DFT results

According to a mean-field microkinetic model on optB88-vdW//rev-vdW-DF2 (worse than guessing on published processes), thermal ALD of CoAl on Al/Co-terminated CoAl(110) from CoCp2, then AlI3, then H2 (doses: 10 Pa for 2 s then 100 Pa for 10 s then 100 Pa for 10 s, with 5 s purges) (remark: this model missed its lab check; the model has no sink for the precursor's carbon, so any that stays limits growth; self-limited growth, with solid C favoured) has a net Al gain per ALD cycle at a substrate temperature of 400 °C of 0.62 atoms/nm² and a net Co gain per ALD cycle at a substrate temperature of 400 °C of 0.62 atoms/nm². According to LAK on r2SCAN geometries, a Ga atom (neighbours O at 1.85, 1.89 and 1.89 Å; nearest metal Ga at 2.96 Å; 1.71 Å from the defect) with the most spin in its sphere at an O vacancy (charge +1; the missing O was bonded to 1 In and 2 Ga; nearest metals Ga at 1.7 Å, In at 2.2 Å, Ga at 2.7 Å, In at 3.4 Å and Ga at 3.4 Å) in amorphous multicomponent oxide with In, Ga and Zn cations in a mole ratio of 1:4:1 (remark: a learned potential made the glass; this form is never the stable one in HSE06) has a s-channel spin population in the atom's projector augmented-wave sphere of 0.124 electrons, a p-orbital spin population in the atom's PAW sphere of 0.090 electrons and an on-site d spin population (PAW sphere) of 0.008 electrons.